compound & space group & case & functional & result \\
\hline
WMo2S2Se2Te2 & P3m1 & - & r2SCAN+D3(BJ) & volume 21.7 Å³ per atom \\
TiSSe & - & sheet, uniaxially strained in-plane by +4%, normal to a shortest lattice vector, remaining dimensions unchanged & PBEsol & uniaxial stress, positive in tension 2.795 N/m \\
TaPtGe & P21/m & - & HSE06 & bulk modulus 201 GPa \\
Ti2ZrRuN4 & P-6m2 & on the lattice of Ti2MoRuN4 & LAK & density of states within about 0.2 eV of the Fermi level 0.610 states/eV per atom \\